Computed values

Ag1 S1 Sb1 (100) (Pnma, orthorhombic), t$_{film}$ = 18.5 Å | DFT (r2SCAN) | CBM depth below vacuum 4.38 eV
rhombohedral EuOF (0001), t$_{film}$ = 12.8 Å | DFT (r2SCAN) | CBM depth below vacuum 5.71 eV